Calculated properties

Task: estimate the DFT-LDA result for GaSb2O4Br (space group P4/mmm, tetragonal).
Answer: E_f -1.58 eV per atom

Task: estimate the r2SCAN-L result for PtAu2Zn (space group P4mm) (on the lattice of NiAu2Zn).
Answer: mean density of states in a window of roughly ±0.2 eV centred on EF 0.261 states/eV per atom and average band velocity magnitude at EF 10.04 10⁵ m/s